DFT results

[r2SCAN+U] ZrFe₂O₅ [#63], at 300 K: frequency below which heat is carried (50%) = 58 cm-1, frequency below which heat is carried (90%) = 226 cm-1
[r2SCAN meta-GGA] Y₂Se₂S [#63], at 600 K: frequency below which heat is carried (50%) = 73 cm-1, frequency below which heat is carried (90%) = 204 cm-1
[r2SCAN+rVV10] AgErBaSe₃ [#63], at 300 K: frequency below which heat is carried (50%) = 35 cm-1, frequency below which heat is carried (90%) = 93 cm-1
[r2SCAN+rVV10] Sr2CaTe3 [P-3m1], at 300 K: frequency below which heat is carried (50%) = 56 cm-1, frequency below which heat is carried (90%) = 93 cm-1
[r2SCAN+U] Fe₃MnO₅ [#63], at 600 K: frequency below which heat is carried (50%) = 88 cm-1, frequency below which heat is carried (90%) = 290 cm-1
[r2SCAN meta-GGA] ZnMg₂CaF₈ [#65], at 600 K: frequency below which heat is carried (50%) = 90 cm-1, frequency below which heat is carried (90%) = 267 cm-1
[r2SCAN meta-GGA] PdTl₂Rb₂O₆ [#12], at 600 K: frequency below which heat is carried (50%) = 43 cm-1, frequency below which heat is carried (90%) = 148 cm-1
[r2SCAN+U] MnSrSeO₆ [#149], at 300 K: frequency below which heat is carried (50%) = 88 cm-1, frequency below which heat is carried (90%) = 307 cm-1